Crystal	Space group	Case	Theory	Remark	Effective mass of electrons [m_e]
Ga5AlN6	P3m1	-	PBEsol+D3(BJ)	-	0.19
ordered Mg0.2Zn0.8O	Imm2	-1.2% uniaxial strain along [010]	DFT (PBEsol)	-	0.18
ZrTi3O8	Cmmm	+3% shear strain between [100] and [010]	DFT-LDA	-	0.90
GeSi5	Imm2	-	DFT (PBEsol)	doubtful	0.27
HfSi4C5	R3m	-	DFT (PBE)	-	0.71
ordered LiBr0.75Cl0.25	Pm-3m	+2.25% shear strain between [001] and [110]	DFT (PBEsol)	-	0.37
Ge5Si7	Pmm2	-	r2SCAN meta-GGA	doubtful	0.27
Y2GeMoS8	I-4m2	-	DFT (PBEsol)	-	0.51